DFT results

Within r2SCAN, Y2Sc2Se3S in Pm, No. 6 (-3% biaxial strain in the (001) plane) is found to have a lowest optical phonon at the zone centre (negative if imaginary) of 103.3 cm⁻¹.

Within r²SCAN+SOC, Hf5TiS6 in P-62m, No. 189 (+2% biaxial strain in the (0001) plane) is found to have a volume of 17.2 Å³/atom.